First-principles data

Task: estimate the r²SCAN+D4 result for In2NP (space group P3m1) (P = 0.5 GPa).
Answer: average volume per atom 20.0 Å3/atom

Task: estimate the MACE-MPA-0 (machine-learned potential) result for indium(II) oxide (space group I4/mmm).
Answer: average volume per atom 19.0 Å3/atom